Computed values

Crystal	Space group	System	Theory	Result
molybdenum triboride	R-3m	-	LDA	DOS near EF (about ±0.2 eV) 0.115 states/eV per atom
MgTa2C	R3m	-	r²SCAN	DOS near EF (about ±0.2 eV) 0.352 states/eV per atom; average Fermi velocity 3.281 10⁵ m/s; orientationally averaged unscreened plasma frequency 2.685 eV; Drude ħω_p (ab-plane component) 2.562 eV; unscreened plasma frequency along c 2.916 eV; direction-averaged resistivity scaling figure of merit (ρ0λ) 28.64 10⁻¹⁶ Ω m²
HfTiAl2	P4/mmm	-	PBEsol+SOC	DOS near EF (about ±0.2 eV) 0.839 states/eV per atom; average Fermi velocity 3.943 10⁵ m/s
ScPb	Cmcm	-	HISS	DOS near EF (about ±0.2 eV) 0.398 states/eV per atom; average Fermi velocity 5.931 10⁵ m/s
Mo3WN4	P-6m2	+1.6% uniaxial strain along [11-20]	MGGAC	DOS near EF (about ±0.2 eV) 0.526 states/eV per atom
BaRuAs	P4/nmm	-	HSE06	DOS near EF (about ±0.2 eV) 0.466 states/eV per atom; polycrystalline shear modulus in the Voigt-Reuss-Hill approximation 20.43 GPa; modulus of elasticity (Hill average) 51.03 GPa; second-order elastic constant C11 122.8 GPa; second-order elastic constant C12 25.11 GPa; second-order elastic constant C13 11.05 GPa
Sc2HfAu	P4/mmm	lattice parameters set to Sc2HfCu values	OFR2	DOS near EF (about ±0.2 eV) 0.988 states/eV per atom; average Fermi velocity 2.923 10⁵ m/s
RhPt3Zn4	P4/mmm	+3% shear strain between [100] and [001]	r²SCAN	DOS near EF (about ±0.2 eV) 0.196 states/eV per atom; total energy per atom referenced to zero strain 4.076 meV atom⁻¹; shearing stress (τ) 3.135 GPa
Y2IrCuC	P4/mmm	lattice parameters set to Y2IrAuC values	HSE06	DOS near EF (about ±0.2 eV) 0.293 states/eV per atom
Ge3S2Se2Te2	P3m1	-	TM	DOS near EF (about ±0.2 eV) 0.524 states/eV per atom
Ni3Sn	I4/mmm	-2% biaxial strain parallel to (110)	PBEsol	DOS near EF (about ±0.2 eV) 0.633 states/eV per atom; average Fermi velocity 4.090 10⁵ m/s; total energy per atom referenced to zero strain 8.720 meV atom⁻¹; mean in-plane normal stress in the tension-positive convention -5.511 GPa
BaCu4As2	Cmmm	at p = 20 GPa	LDA	DOS near EF (about ±0.2 eV) 0.326 states/eV per atom
SrMgZn	P4/nmm	-	PBEsol	DOS near EF (about ±0.2 eV) 0.683 states/eV per atom; polycrystalline shear modulus in the Voigt-Reuss-Hill approximation 16.00 GPa; modulus of elasticity (Hill average) 40.91 GPa; second-order elastic constant C11 46.55 GPa; second-order elastic constant C12 22.76 GPa; second-order elastic constant C13 24.45 GPa
Ta4CP2N	P-3m1	on the lattice of V4CP2N	r²SCAN	DOS near EF (about ±0.2 eV) 0.365 states/eV per atom
FeIrSi2	P4/mmm	-	mBEEF	DOS near EF (about ±0.2 eV) 0.427 states/eV per atom; average Fermi velocity 5.099 10⁵ m/s
Sc2AlIn	Fm-3m	-	PBEsol	DOS near EF (about ±0.2 eV) 0.503 states/eV per atom; average Fermi velocity 2.798 10⁵ m/s